Computed values

A (100)-oriented surface of BaIrP₂Rh [I4̄m2] (3.9 Å thin film) was studied in r²SCAN (remark: doubtful: the cells may differ in a second way, such as a distortion that only some of them made, so their differences needn't come from the stated change), where its vacuum work function equals 4.4 eV.
The Co_Tl defect in Br₆Na₂TlY [R3] (1/4 substitution) was studied in vdW-DF-cx, where its total spin magnetic moment of the cell equals 2 μ_B and its largest atomic spin magnetic moment equals 1.898 μ_B.
Within MACE-MPA-0 (machine-learned potential), CoInAgCu2 [Cmcm] (remark: doubtful: the cell and its end members may not have kept one structure) is found to have a CoAg₂Cu₂–CoIn₂Cu₂ mixing energy (I4/mmm endmembers as reference) of -41.83 meV per atom.
Within vdW-DF-C09, a (001)-oriented surface of perovskite CaCrO₃ (10.5 Å thin film) (remark: not the ground state) is found to have a DOS near EF (about ±0.2 eV) of 0.598 states/eV per atom, a spin polarization ratio near the Fermi energy of 99.97 % and a largest atomic spin magnetic moment of 2.083 μ_B.
GaI₅Rb₄ [I4] was studied in HSE, where its unit-cell parameter a equals 11.53 Å, its unit cell dimension c equals 7.396 Å, its volumetric mass density equals 3.534 g/cm3, its average nearest-neighbor distance ⟨dNN⟩ equals 3.466 Å and its shortest interatomic distance equals 3.058 Å.
Within GGA-PBEsol, α-cristobalite germanium(IV) oxide is found to have an E_f of -1.7 eV/atom. As measured, GeO2 (phase not stated) has a formation enthalpy of -128.1 kcal/mol (298 K, apparently amorphous form, combustion calorimetry).
The Sb_Se defect (next to 3 Hf) in Hf₃Se₆Te₂Ti [P2/m] (1/24 substitution) was studied in SCAN+rVV10 (remark: doubtful: it includes the strain energy of another functional's geometry), where its energy of substitution equals 2.6 eV.
Within PET-OMat-S (machine-learned potential), the Ti_Sc defect in Cu₂Ga₂ScY [P3̄m1] (1/6 substitution) is found to have an energy of substitution of 0.5 eV.
Within HISS+SOC, a (010)-oriented surface of K₂PdS₂ [Cmc2₁] (22.9 Å thin film) is found to have a theoretical minimum direct band gap of 2.185 eV.
Within HSE, the Te_As defect (next to 4 Al) in Al₃As₂GaN₂ [P3m1] (1/8 substitution) is found to have a DOS near EF (about ±0.4 eV) of 0.051 states/eV per atom.
The (100) surface of Sc5Sb4S [I4/mmm] (6.0 Å film) was studied in GGA-PBEsol, where its surface energy per unit area equals 1.2 J/m^2.
InNbTi₂ [Cmcm] was studied in HSE, where its theoretical energy gap equals 0.0 eV.
The neutral Hᵢ defect in CdS₇SeZn₇ [Pm] (pure-element reservoirs, 32-atom supercell) was studied in vdW-DF-cx (remark: doubtful: it includes the strain energy of another functional's geometry), where its ΔEf equals 2.1 eV.
Within HSE, a (010)-oriented surface of K₂S₄SrZn₂ [C2/m] (4.0 Å thin film) is found to have an average nearest-neighbor distance ⟨dNN⟩ of 2.471 Å, a film thickness (nucleus to nucleus) of 4.033 Å and a shortest interatomic distance of 2.183 Å.
A (010)-oriented surface of Al₅Co₂Ni₂Ru [Amm2] (4.0 Å thin film) was studied in r²SCAN, where its DOS near EF (about ±0.2 eV) equals 0.623 states/eV per atom, its spin polarization ratio near the Fermi energy equals -22.01 % and its largest atomic spin magnetic moment equals 1.660 μ_B.
Within r²SCAN, the Pd_Pt defect (site 1 of 3) in Pt₅Ta₄Zn [P4/mmm] (dopant: Pd, 20%) is found to have a unit-cell parameter a of 2.821 Å, a unit cell dimension c of 19.79 Å, an average nearest-neighbor distance at the 12-coordinate dopant site of 2.841 Å and a volumetric strain based on volume per atom of -0.059 %.